Within r²SCAN, Zr4FeCu3 [P4/mmm] is found to have an electronic density of states near the Fermi level (within about 0.2 eV) of 0.698 states/eV per atom, a degree of spin polarisation around E_F of -8.87 %, a VRH shear modulus G of 38.13 GPa, an E_VRH of 103.7 GPa, a c11 of 182.0 GPa and a c12 of 89.23 GPa. Within TASK, NiAgPd3Al [P-6m2] (remark: doubtful) is found to have an electronic density of states near the Fermi level (within about 0.2 eV) of 0.354 states/eV per atom. Ru6PtNi2 [P-3m1, #164] (3 GPa) was studied in LDA, where its electronic density of states near the Fermi level (within about 0.2 eV) equals 1.270 states/eV per atom. TiAgCuAl [F-43m] (on the lattice of ScAgCuAl) was studied in SCAN, where its electronic density of states near the Fermi level (within about 0.2 eV) equals 0.475 states/eV per atom and its Fermi-surface average of v_F equals 4.616 10⁵ m/s. Within TASK, Ni5AlSe2 [I4/mmm, #139] is found to have an electronic density of states near the Fermi level (within about 0.2 eV) of 0.534 states/eV per atom. Within MS-B86bl, Ti3SnO [Pm-3m] is found to have an electronic density of states near the Fermi level (within about 0.2 eV) of 0.817 states/eV per atom, a degree of spin polarisation around E_F of -14.04 % and a maximum local spin moment of 0.757 μ_B. Within PBEsol, RhSbS [Pmn2_1, #31] (+1.5% uniaxial deformation along [100]) is found to have an electronic density of states near the Fermi level (within about 0.2 eV) of 0.040 states/eV per atom, a total energy per atom referenced to zero strain of 1.681 meV per atom and a longitudinal stress in uniaxial tension (+) or compression (−) of 2.026 GPa. Ni3Sn4 [C2/m, #12] was studied in HSEsol (remark: doubtful: the average over energy may be far from the value at the Fermi level itself, and can even change the other way), where its electronic density of states near the Fermi level (within about 0.2 eV) equals 0.310 states/eV per atom. Hf2Ir3CuSi4 [P-4m2] was studied in PBEsol, where its electronic density of states near the Fermi level (within about 0.2 eV) equals 0.575 states/eV per atom, its VRH shear modulus G equals 43.48 GPa, its E_VRH equals 121.8 GPa, its c11 equals 225.9 GPa, its c12 equals 176.0 GPa and its c13 equals 196.7 GPa. Within LDA, Co4CdIn3 [P4/mmm, #123] (keeping the Co4ZnIn3 lattice) is found to have an electronic density of states near the Fermi level (within about 0.2 eV) of 0.597 states/eV per atom. HfN [P63/mmc] (-0.75% uniaxial strain along [0001]) was studied in HISS, where its electronic density of states near the Fermi level (within about 0.2 eV) equals 0.184 states/eV per atom, its total energy per atom referenced to zero strain equals 1.211 meV per atom and its longitudinal stress in uniaxial tension (+) or compression (−) equals -4.577 GPa. MoSi2 [P4/mmm, #123] was studied in r²SCAN, where its electronic density of states near the Fermi level (within about 0.2 eV) equals 0.568 states/eV per atom and its Fermi-surface average of v_F equals 3.289 10⁵ m/s. CuO [P4/nmm] was studied in r2SCAN+rVV10, where its electronic density of states near the Fermi level (within about 0.2 eV) equals 0.447 states/eV per atom, its Fermi-surface average of v_F equals 5.269 10⁵ m/s and its energy per atom referenced to the Cmce structure equals 60.43 meV per atom. Cu3Al [P6_3/mmc, #194] was studied in LDA, where its electronic density of states near the Fermi level (within about 0.2 eV) equals 0.315 states/eV per atom. CsRb3Mn2Sb4 [Amm2, #38] was studied in LDA (remark: doubtful), where its electronic density of states near the Fermi level (within about 0.2 eV) equals 0.654 states/eV per atom. PtRu8 [I4/mmm, #139] was studied in LDA, where its electronic density of states near the Fermi level (within about 0.2 eV) equals 1.069 states/eV per atom.